With r2SCAN+U, we obtain for dysprosium manganite [P6$_3$cm] a principal EFG component V$_{zz}$ at the Mn site of -0.81 ×10²¹ V/m², an electric field gradient asymmetry η at the manganese nucleus of 0.47, an abs(C$_Q$) for Mn of 6.48 MHz and a highest Mn NQR frequency of 1.87 MHz. With r²SCAN, we obtain for Ca$_3$NiAl$_3$Si$_2$ [P$\bar{6}$2m] a principal EFG component V$_{zz}$ at the Ca site of -0.74 ×10²¹ V/m², an electric field gradient asymmetry η at the calcium nucleus of 0.29, an abs(C$_Q$) for Ca of 0.731 MHz, a highest Ca NQR frequency of 0.155 MHz, a principal EFG component V$_{zz}$ at the Ni site of 3.30 ×10²¹ V/m² and an electric field gradient asymmetry η at the nickel nucleus of 0.00. Calculations on K$_2$Cd(SeO$_4$)$_2$·2H$_2$O [P$\bar{1}$] with r²SCAN yield a principal EFG component V$_{zz}$ at the Cd site of -2.42 ×10²¹ V/m² and an electric field gradient asymmetry η at the cadmium nucleus of 0.69. Calculations on Sc2Au6Zn [P42/mnm] with r²SCAN yield a principal EFG component V$_{zz}$ at the Sc site of -0.54 ×10²¹ V/m², an electric field gradient asymmetry η at the scandium nucleus of 0.82, an abs(C$_Q$) for Sc of 2.88 MHz, a highest Sc NQR frequency of 0.571 MHz, a principal EFG component V$_{zz}$ at the Zn site of -1.96 ×10²¹ V/m² and an electric field gradient asymmetry η at the zinc nucleus of 0.71.